First-principles data

Formula	Case	Functional	Remark	out-of-plane IR intensity per cell [km/mol]
Q³ α-cristobalite SiO2(101) surface (4.9 SiOH nm⁻²)	band of the Hf-O stretch of OH bonded to Hf (one mode per cell) at the reacting site before the step Hf-O-H* + Ti(OMe)4 → Hf-O-Ti(OMe)3* + MeOH (earlier: HfCl4 binds at O-H and loses Cl as HCl, then H2O replaces the grafted group's Cl with OH, releasing HCl (three times)), 1.6 nm² cell	r2SCAN+rVV10	not checked against measurements; less sure, as it couples to atoms that were held	100